crystal; symmetry; theory; result
NaLi2US4; I-4m2; r2SCAN shifted to the HSE06 gap; "zero-frequency electronic refractive index 2.43; high-frequency dielectric constant 5.89; refractive index at 589 nm 2.67; long-wavelength refractive-index anisotropy 0.130; 589 nm birefringence 0.111; direct absorption edge (α = 1 μm⁻¹) 2.53 eV"
HgGaAlTe4; I-4; r2SCAN+rVV10 shifted to the HSE06 gap; "zero-frequency electronic refractive index 2.97; high-frequency dielectric constant 8.83; refractive index at 589 nm 3.55; long-wavelength refractive-index anisotropy 0.043; 589 nm birefringence 0.020; direct absorption edge (α = 1 μm⁻¹) 1.97 eV"
SrZnSbF; P4/nmm; r2SCAN shifted to the HSE06 gap; "zero-frequency electronic refractive index 2.91; high-frequency dielectric constant 8.48; refractive index at 589 nm 3.36; long-wavelength refractive-index anisotropy 0.302; 589 nm birefringence 0.578; direct absorption edge (α = 1 μm⁻¹) 2.63 eV"
Cs2Pt(CN)4; Imma; r2SCAN shifted to the HSE06 gap; "zero-frequency electronic refractive index 1.67; high-frequency dielectric constant 2.80; refractive index at 589 nm 1.71; long-wavelength refractive-index anisotropy 0.188; 589 nm birefringence 0.189; Abbe coefficient 27"
C8H5NO8U; C2/c; r2SCAN+rVV10 shifted to the HSE06 gap; "zero-frequency electronic refractive index 1.75; high-frequency dielectric constant 3.05; refractive index at 589 nm 1.78; long-wavelength refractive-index anisotropy 0.194; 589 nm birefringence 0.218; Abbe coefficient 31"
Mg2HgZnS4; I-42m; r2SCAN shifted to the HSE06 gap; "zero-frequency electronic refractive index 2.23; high-frequency dielectric constant 4.98; refractive index at 589 nm 2.36; long-wavelength refractive-index anisotropy 0.042; 589 nm birefringence 0.060; Abbe coefficient 11"
Li3Sr3La5O12; Pm; r2SCAN shifted to the HSE06 gap; "zero-frequency electronic refractive index 1.97; high-frequency dielectric constant 3.89; refractive index at 589 nm 2.01; long-wavelength refractive-index anisotropy 0.036; 589 nm birefringence 0.038; Abbe coefficient 37"
Ba2Mg2CuP3; P63/mmc; r2SCAN shifted to the HSE06 gap; "zero-frequency electronic refractive index 2.89; high-frequency dielectric constant 8.35; refractive index at 589 nm 3.66; long-wavelength refractive-index anisotropy 0.133; 589 nm birefringence 0.433; direct absorption edge (α = 1 μm⁻¹) 1.81 eV"
Fe2RuBr8; C2/m; r2SCAN+U+rVV10 shifted to the HSE06 gap; "zero-frequency electronic refractive index 2.29; high-frequency dielectric constant 5.23; long-wavelength refractive-index anisotropy 0.493; 589 nm birefringence 1.850; direct absorption edge (α = 1 μm⁻¹) 1.88 eV; theoretical optical absorption onset relative to E_g 0.38 eV"
Cs4RhO4; I4/m; r2SCAN+rVV10 shifted to the HSE06 gap; "zero-frequency electronic refractive index 2.02; high-frequency dielectric constant 4.07; refractive index at 589 nm 2.14; long-wavelength refractive-index anisotropy 0.275; 589 nm birefringence 0.351; direct absorption edge (α = 1 μm⁻¹) 2.95 eV"
In2HfI6; R-3; r2SCAN+rVV10 shifted to the HSE06 gap; "zero-frequency electronic refractive index 2.46; high-frequency dielectric constant 6.06; refractive index at 589 nm 2.81; long-wavelength refractive-index anisotropy 0.201; 589 nm birefringence 0.426; direct absorption edge (α = 1 μm⁻¹) 2.57 eV"
C13H14OS; P-1; r2SCAN+rVV10 shifted to the HSE06 gap; "zero-frequency electronic refractive index 1.88; high-frequency dielectric constant 3.55; refractive index at 589 nm 2.00; long-wavelength refractive-index anisotropy 0.494; 589 nm birefringence 0.675; Abbe coefficient 7.0"
C26H24Cl2N8NiO10S2; P-1; r2SCAN+rVV10 shifted to the HSE06 gap; "zero-frequency electronic refractive index 1.79; high-frequency dielectric constant 3.22; refractive index at 589 nm 1.85; long-wavelength refractive-index anisotropy 0.458; 589 nm birefringence 0.533; Abbe coefficient 20"
Cs3Sr2PuO6; C2/m; r2SCAN shifted to the HSE06 gap; "zero-frequency electronic refractive index 1.87; high-frequency dielectric constant 3.49; refractive index at 589 nm 1.90; long-wavelength refractive-index anisotropy 0.033; 589 nm birefringence 0.035; Abbe coefficient 35"
Fr2KGa3F12; R-3m; r2SCAN shifted to the HSE06 gap; "zero-frequency electronic refractive index 1.48; high-frequency dielectric constant 2.18; refractive index at 589 nm 1.48; long-wavelength refractive-index anisotropy 0.009; 589 nm birefringence 0.010; Abbe coefficient 94"
Mn2Fe3V(PO4)6; R3; r2SCAN+U shifted to the HSE06 gap; "zero-frequency electronic refractive index 1.94; high-frequency dielectric constant 3.77; refractive index at 589 nm 2.10; long-wavelength refractive-index anisotropy 0.009; 589 nm birefringence 0.017; direct absorption edge (α = 1 μm⁻¹) 1.84 eV"
Fe(CF3SO3)2·6H2O; P-1; r2SCAN+U+rVV10 shifted to the HSE06 gap; "zero-frequency electronic refractive index 1.50; high-frequency dielectric constant 2.24; refractive index at 589 nm 1.51; long-wavelength refractive-index anisotropy 0.063; 589 nm birefringence 0.065; Abbe coefficient 73"
Sr6Bi2SbN; P21/c; r2SCAN+rVV10 shifted to the HSE06 gap; "zero-frequency electronic refractive index 3.02; high-frequency dielectric constant 9.13; refractive index at 589 nm 3.92; long-wavelength refractive-index anisotropy 0.096; 589 nm birefringence 0.141; direct absorption edge (α = 1 μm⁻¹) 1.08 eV"
BaMnBr5; C2/c; r2SCAN+U+rVV10 shifted to the HSE06 gap; "zero-frequency electronic refractive index 2.28; high-frequency dielectric constant 5.22; refractive index at 589 nm 2.54; long-wavelength refractive-index anisotropy 0.449; 589 nm birefringence 0.937; direct absorption edge (α = 1 μm⁻¹) 1.51 eV"
Tl2ScPuSe4; P2/m; r2SCAN+rVV10 shifted to the HSE06 gap; "zero-frequency electronic refractive index 2.80; high-frequency dielectric constant 7.83; refractive index at 589 nm 2.88; long-wavelength refractive-index anisotropy 0.027; 589 nm birefringence 0.681; direct absorption edge (α = 1 μm⁻¹) 1.98 eV"
Er2Te4O11; C2/c; r2SCAN shifted to the HSE06 gap; "zero-frequency electronic refractive index 2.09; high-frequency dielectric constant 4.36; refractive index at 589 nm 2.14; long-wavelength refractive-index anisotropy 0.237; 589 nm birefringence 0.263; Abbe coefficient 27"
Na2PuSbS4; P2/m; r2SCAN shifted to the HSE06 gap; "zero-frequency electronic refractive index 2.55; high-frequency dielectric constant 6.52; refractive index at 589 nm 2.77; long-wavelength refractive-index anisotropy 0.270; 589 nm birefringence 0.379; direct absorption edge (α = 1 μm⁻¹) 2.34 eV"
Cs2NaAmBr6; Fm-3m; r2SCAN+rVV10 shifted to the HSE06 gap; "zero-frequency electronic refractive index 1.72; high-frequency dielectric constant 2.95; refractive index at 589 nm 1.76; direct absorption edge (α = 1 μm⁻¹) 2.66 eV; theoretical optical absorption onset relative to E_g 0.12 eV; direct absorption edge (α = 10 μm⁻¹) 6.20 eV"
Rb2CuCo3F12; P-1; r2SCAN+U shifted to the HSE06 gap; "zero-frequency electronic refractive index 1.69; high-frequency dielectric constant 2.87; long-wavelength refractive-index anisotropy 0.246; 589 nm birefringence 0.988; direct absorption edge (α = 1 μm⁻¹) 1.55 eV; theoretical optical absorption onset relative to E_g 0.01 eV"